{"compound": "Ni2Ge", "space_group": "Pmmn, No. 59", "method": "GGA-PBEsol", "density of states within about 0.2 eV of the Fermi level [states/eV per atom]": 0.444, "Drude plasma energy (mean over directions) [eV]": 4.125, "resistivity times mean free path, ρλ (mean over directions) [10⁻¹⁶ Ω m²]": 13.44}
{"compound": "Pt2Si", "space_group": "P-62m, No. 189", "method": "GGA-PBEsol", "density of states within about 0.2 eV of the Fermi level [states/eV per atom]": 0.191}
{"compound": "Mg2ScCu", "space_group": "F-43m, No. 216", "method": "AM05+SOC", "density of states within about 0.2 eV of the Fermi level [states/eV per atom]": 0.612, "mean Fermi velocity [10⁵ m/s]": 3.843}
{"compound": "SrAgSi3", "space_group": "I4mm, No. 107", "system": "same cell size and shape as SrAgGe3", "method": "r²SCAN-L", "density of states within about 0.2 eV of the Fermi level [states/eV per atom]": 0.272}
{"compound": "HfZrRu2Bi2", "space_group": "P-4m2", "method": "r²SCAN", "density of states within about 0.2 eV of the Fermi level [states/eV per atom]": 1.221}
{"compound": "LaTi2CoPd", "space_group": "I4mm", "method": "DFT-LDA", "density of states within about 0.2 eV of the Fermi level [states/eV per atom]": 0.766}
{"compound": "HgSn2ZnTe4", "space_group": "C2/m", "method": "SOGGA", "density of states within about 0.2 eV of the Fermi level [states/eV per atom]": 0.373}
{"compound": "Sn7Si", "space_group": "R3m, No. 160", "system": "(11-20) in-plane biaxial strain of +1.5%", "method": "r²SCAN", "density of states within about 0.2 eV of the Fermi level [states/eV per atom]": 0.050, "energy relative to the unstrained cell [meV/atom]": 4.481, "mean in-plane stress, positive in tension [GPa]": 1.382}
{"compound": "CuPtF6", "space_group": "R-3, No. 148", "method": "GGA-PBEsol", "density of states within about 0.2 eV of the Fermi level [states/eV per atom]": 0.683, "spin polarisation near the Fermi level [%]": -99.87, "largest spin moment on one atom [μB]": 0.660}
{"compound": "In2Au4SbBi", "space_group": "Fmmm, No. 69", "method": "r²SCAN", "remark": "doubtful", "density of states within about 0.2 eV of the Fermi level [states/eV per atom]": 0.444}
{"compound": "In3AuSb4", "space_group": "I-42m, No. 121", "method": "vdW-DF", "density of states within about 0.2 eV of the Fermi level [states/eV per atom]": 0.628}
{"compound": "Pt2CuZn", "space_group": "P4/mmm, No. 123", "method": "HISS", "density of states within about 0.2 eV of the Fermi level [states/eV per atom]": 0.241, "mean Fermi velocity [10⁵ m/s]": 10.96, "shear modulus (Hill average) [GPa]": 69.28, "Young's modulus (Hill average) [GPa]": 186.0, "elastic constant C11 [GPa]": 274.3, "elastic constant C12 [GPa]": 164.4}